Computed values

Formula  Case  Theory  Remark  Quadrupole coupling C_Q of ¹⁷O [MHz]  Field-gradient asymmetry η
InGaZnO4 quenched into the amorphous state at 3 K ps⁻¹  O atom (neighbours Ga at 1.84 Å (which has 4 O), Ga at 1.86 Å (4 O), Zn at 2.07 Å (5 O); H at 2.27 Å; 2.27 Å from the defect) at interstitial H (charge -1; as H on metal; nearest metals In at 1.8 Å, Ga at 1.9 Å, Ga at 2.5 Å, Ga at 2.8 Å and In at 3.8 Å)  DFT (r2SCAN)  such values missed their lab check; a learned potential made the glass; usually not the lowest form at this charge; includes a lasting rearrangement of the glass  -3.68  0.74